DFT results

[r²SCAN + T-matrix and Boltzmann transport] 4H-SiC, chlorine in an interstitial position (Clᵢ), 4H polytype, +1 charge state, defect concentration 1×10²⁰ cm⁻³, free-carrier scattering neglected, directionally averaged (remark: this method missed its lab check on dopants that give free carriers; the defect's scattering is probably a little low): κph at room temperature for a 20 nm phonon-boundary scattering length = 25.0 W m⁻¹ K⁻¹, κph at room temperature for a 100 nm phonon-boundary scattering length = 53.4 W m⁻¹ K⁻¹, κph at room temperature for a 1000 nm phonon-boundary scattering length = 98.4 W m⁻¹ K⁻¹